Simulation summary

OFR2 run on tetragonal Ir2PbB2 (I4/mmm) finished: formation enthalpy = 0.02 eV/atom
TM run on Ni2Pd (P2/m) finished: DOS within ~0.2 eV of E_F = 1.366 states/eV per atom, spin polarization around the Fermi energy = -77.69 %, maximum site-projected spin moment = 0.798 Bohr magnetons